Calculated properties

Formula  Space group  Method  Result
K6ZnP5  Pmmn  r2SCAN+rVV10  occupation n_3p per K atom 6.0; centre of gravity of the occupied K 3p states with respect to the Fermi energy -15.08 eV; occupation n_3d per Zn atom 10; centre of gravity of the occupied Zn 3d states with respect to the Fermi energy -7.24 eV; occupation n_3p per P atom 4.2; centre of gravity of the occupied P 3p states with respect to the Fermi energy -2.63 eV
Rb3Sc3NpS8  R-3m  r2SCAN+rVV10  occupation n_3p per S atom 4.8; S 3p-band center vs. VBM (occupied states) -2.31 eV
MoFeGe  F-43m  r²SCAN  occupation n_4d per Mo atom 5.2; Mo 4d-band center vs. VBM (occupied states) -2.52 eV; occupation n_3d per Fe atom 7.0; Fe 3d-band center vs. VBM (occupied states) -1.72 eV; occupation n_4s per Ge atom 1.3; Ge 4s-band center vs. VBM (occupied states) -9.29 eV
CuScSnS3  Cmcm  r²SCAN  occupation n_3d per Cu atom 9.7; Cu 3d-band center vs. VBM (occupied states) -2.47 eV; occupation n_3d per Sc atom 1.7; occupation n_5s per Sn atom 1.9; Sn 5s-band center vs. VBM (occupied states) -5.92 eV; occupation n_5p per Sn atom 1.5
Co2IrSi  F-43m  r²SCAN  occupation n_3d per Co atom 7.8; centre of gravity of the occupied Co 3d states with respect to the Fermi energy -2.44 eV; occupation n_5d per Ir atom 8.1; centre of gravity of the occupied Ir 5d states with respect to the Fermi energy -4.00 eV; occupation n_3p per Si atom 3.0; centre of gravity of the occupied Si 3p states with respect to the Fermi energy -5.35 eV
La2Mg5Ag3  Cmc2_1  r²SCAN  occupation n_5d per La atom 2.8; centre of gravity of the occupied La 5d states with respect to the Fermi energy -1.51 eV; occupation n_4f per La atom 0.1; centre of gravity of the occupied La 4f states with respect to the Fermi energy -1.17 eV; occupation n_4d per Ag atom 9.8; centre of gravity of the occupied Ag 4d states with respect to the Fermi energy -5.22 eV
YCoC  P42/mmc  r²SCAN  occupation n_4d per Y atom 2.0; occupation n_3d per Co atom 7.6; centre of gravity of the occupied Co 3d states with respect to the Fermi energy -2.54 eV; occupation n_2p per C atom 3.5; centre of gravity of the occupied C 2p states with respect to the Fermi energy -3.32 eV
Sc6Ru5Pt  Cmmm  r²SCAN  occupation n_3d per Sc atom 1.8; centre of gravity of the occupied Sc 3d states with respect to the Fermi energy -1.91 eV; occupation n_4d per Ru atom 7.6; centre of gravity of the occupied Ru 4d states with respect to the Fermi energy -1.68 eV; occupation n_5d per Pt atom 8.9; centre of gravity of the occupied Pt 5d states with respect to the Fermi energy -3.76 eV
VIr3Ga2  P4/mmm  r²SCAN  occupation n_3d per V atom 3.8; centre of gravity of the occupied V 3d states with respect to the Fermi energy -2.43 eV; occupation n_5d per Ir atom 8.0; centre of gravity of the occupied Ir 5d states with respect to the Fermi energy -3.40 eV; occupation n_4s per Ga atom 1.0; centre of gravity of the occupied Ga 4s states with respect to the Fermi energy -8.48 eV
FeMoCl6  P-31c  r2SCAN+U+rVV10  occupation n_3d per Fe atom 5.8; Fe 3d-band center vs. VBM (occupied states) -6.31 eV; occupation n_4d per Mo atom 4.5; Mo 4d-band center vs. VBM (occupied states) -2.55 eV; occupation n_3p per Cl atom 5.4; Cl 3p-band center vs. VBM (occupied states) -2.41 eV
NbRuGe  Pnma  r²SCAN  occupation n_4d per Nb atom 4.2; centre of gravity of the occupied Nb 4d states with respect to the Fermi energy -2.59 eV; occupation n_4d per Ru atom 7.4; centre of gravity of the occupied Ru 4d states with respect to the Fermi energy -2.71 eV; occupation n_4s per Ge atom 1.2; centre of gravity of the occupied Ge 4s states with respect to the Fermi energy -9.86 eV
Ba4Sr5Au2  P2/m  r2SCAN+rVV10  occupation n_5p per Ba atom 6.0; centre of gravity of the occupied Ba 5p states with respect to the Fermi energy -14.51 eV; occupation n_5d per Au atom 9.8; centre of gravity of the occupied Au 5d states with respect to the Fermi energy -5.04 eV
CaRhIn6  P4/mmm  r²SCAN  occupation n_4d per Rh atom 8.5; centre of gravity of the occupied Rh 4d states with respect to the Fermi energy -2.26 eV; occupation n_5s per In atom 1.1; centre of gravity of the occupied In 5s states with respect to the Fermi energy -5.83 eV; occupation n_5p per In atom 2.1; centre of gravity of the occupied In 5p states with respect to the Fermi energy -3.11 eV
LaPtAs  P6_3/mmc  r²SCAN  occupation n_5d per La atom 2.0; centre of gravity of the occupied La 5d states with respect to the Fermi energy -3.29 eV; occupation n_4f per La atom 0.2; centre of gravity of the occupied La 4f states with respect to the Fermi energy -2.28 eV; occupation n_5d per Pt atom 9.0; centre of gravity of the occupied Pt 5d states with respect to the Fermi energy -3.67 eV
EuSnTeO6  P312  r²SCAN  occupation n_5d per Eu atom 0.7; centre of gravity of the occupied Eu 5d states with respect to the Fermi energy -6.04 eV; occupation n_4f per Eu atom 6.8; centre of gravity of the occupied Eu 4f states with respect to the Fermi energy -0.29 eV; occupation n_5s per Sn atom 0.7; centre of gravity of the occupied Sn 5s states with respect to the Fermi energy -9.60 eV
B13N2  R-3m  r²SCAN  occupation n_2p per B atom 1.8; centre of gravity of the occupied B 2p states with respect to the Fermi energy -6.75 eV; occupation n_2p per N atom 3.3; centre of gravity of the occupied N 2p states with respect to the Fermi energy -9.59 eV
C6H8N4S  C2/c  r2SCAN+rVV10  occupation n_2p per C atom 2.6; C 2p-band center vs. VBM (occupied states) -5.62 eV; occupation n_1s per H atom 0.6; H 1s-band center vs. VBM (occupied states) -6.95 eV; occupation n_2p per N atom 3.7; N 2p-band center vs. VBM (occupied states) -5.49 eV
CsLaO2  P6_3/mmc  r²SCAN  occupation n_2p per O atom 4.9; O 2p-band center vs. VBM (occupied states) -0.85 eV
LiTiO2  P-1  r2SCAN+U  occupation n_3d per Ti atom 2.2; Ti 3d-band center vs. VBM (occupied states) -3.79 eV; occupation n_2p per O atom 5.1; O 2p-band center vs. VBM (occupied states) -5.24 eV
RbAuO  I4/mmm  r²SCAN  occupation n_4p per Rb atom 6.0; Rb 4p-band center vs. VBM (occupied states) -10.67 eV; occupation n_5d per Au atom 9.4; Au 5d-band center vs. VBM (occupied states) -3.08 eV; occupation n_2p per O atom 5.1; O 2p-band center vs. VBM (occupied states) -3.05 eV
Tl2HgPu3O12  P-1  r2SCAN+U  occupation n_6d per Pu atom 1.6; Pu 6d-band center vs. VBM (occupied states) -3.54 eV; occupation n_5f per Pu atom 4.8; Pu 5f-band center vs. VBM (occupied states) -1.89 eV; occupation n_2p per O atom 4.4; O 2p-band center vs. VBM (occupied states) -2.31 eV
(H3O)UO2(HSeO3)(SeO4)  P2_1/c  r2SCAN+rVV10  occupation n_6d per U atom 1.7; U 6d-band center vs. VBM (occupied states) -3.18 eV; occupation n_5f per U atom 2.6; U 5f-band center vs. VBM (occupied states) -1.45 eV; occupation n_1s per H atom 0.4; H 1s-band center vs. VBM (occupied states) -7.67 eV
Y3MgN  R-3c  r²SCAN  occupation n_4d per Y atom 2.0; centre of gravity of the occupied Y 4d states with respect to the Fermi energy -1.38 eV; occupation n_2p per N atom 4.2; centre of gravity of the occupied N 2p states with respect to the Fermi energy -3.50 eV
Ba3GaAs3  Pnma  r2SCAN+rVV10  occupation n_5p per Ba atom 6.0; Ba 5p-band center vs. VBM (occupied states) -13.15 eV; occupation n_4s per Ga atom 1.2; Ga 4s-band center vs. VBM (occupied states) -6.40 eV; occupation n_4p per Ga atom 2.0; occupation n_4s per As atom 1.7
Ba2Zn3Al5  P-4m2  r²SCAN  occupation n_5p per Ba atom 5.9; centre of gravity of the occupied Ba 5p states with respect to the Fermi energy -13.31 eV; occupation n_3d per Zn atom 10; centre of gravity of the occupied Zn 3d states with respect to the Fermi energy -7.28 eV; occupation n_3p per Al atom 2.6; centre of gravity of the occupied Al 3p states with respect to the Fermi energy -2.59 eV
Sr3Zn2In4  C2/m  r²SCAN  occupation n_3d per Zn atom 10; centre of gravity of the occupied Zn 3d states with respect to the Fermi energy -7.24 eV; occupation n_5s per In atom 1.5; centre of gravity of the occupied In 5s states with respect to the Fermi energy -5.44 eV; occupation n_5p per In atom 2.9; centre of gravity of the occupied In 5p states with respect to the Fermi energy -1.74 eV
Ba2MgV2Si4O14  P1  r2SCAN+U  occupation n_2p per O atom 5.1; O 2p-band center vs. VBM (occupied states) -5.25 eV
Sc2ZrCo3  P-3m1  r²SCAN  occupation n_3d per Sc atom 2.0; centre of gravity of the occupied Sc 3d states with respect to the Fermi energy -1.83 eV; occupation n_4d per Zr atom 3.2; centre of gravity of the occupied Zr 4d states with respect to the Fermi energy -2.21 eV; occupation n_3d per Co atom 7.9; centre of gravity of the occupied Co 3d states with respect to the Fermi energy -1.89 eV
SrIn2Sn2  P-3m1  r²SCAN  occupation n_5p per Sn atom 3.2; centre of gravity of the occupied Sn 5p states with respect to the Fermi energy -2.35 eV
CsAg2TcCl8  P-1  r2SCAN+rVV10  occupation n_5p per Cs atom 6.0; Cs 5p-band center vs. VBM (occupied states) -6.92 eV; occupation n_4d per Ag atom 9.7; Ag 4d-band center vs. VBM (occupied states) -2.83 eV; occupation n_4d per Tc atom 5.1; Tc 4d-band center vs. VBM (occupied states) -3.45 eV
SbPO4  P2_1/m  r2SCAN+rVV10  occupation n_2p per O atom 5.0; O 2p-band center vs. VBM (occupied states) -3.48 eV
La2CuGa3Al4  P-4m2  r²SCAN  occupation n_5d per La atom 2.2; centre of gravity of the occupied La 5d states with respect to the Fermi energy -2.50 eV; occupation n_4f per La atom 0.2; centre of gravity of the occupied La 4f states with respect to the Fermi energy -1.68 eV; occupation n_3d per Cu atom 9.7; centre of gravity of the occupied Cu 3d states with respect to the Fermi energy -3.48 eV